| crystal | case | functional | remark | sphere-projected magnetic moment of the leaving fragment at 13.06 fs [μB] | sphere-projected magnetic moment of the leaving fragment at 25.58 fs [μB] | sphere-projected magnetic moment of the leaving fragment at 39.04 fs [μB] | sphere-projected magnetic moment of the leaving fragment at 53.55 fs [μB] | sphere-projected magnetic moment of the leaving fragment at 71.32 fs [μB] | sphere-projected magnetic moment of the leaving fragment at 92.56 fs [μB] |
|---|---|---|---|---|---|---|---|---|---|
| fluorinated m-HfO₂ (001) with bridging F at 7.6 per nm² | recoil ejection of Hf from the surface, kick 50° from the outward normal at a random open azimuth to the Hf atom, which has 4 Hf-O and 2 Hf-F bonds to the surface and lies 1.13 Å below the highest atom, 1.06 nm² cell at 0 K, one trajectory after a recoil of 36.23 eV, the departing fragment being the kicked atoms with any ligands that hung on them, less any that have broken away | r2SCAN molecular dynamics | may be off, as the trajectory didn't conserve energy well | 0.00 | 0.00 | 0.00 | 0.00 | 0.00 | 0.00 |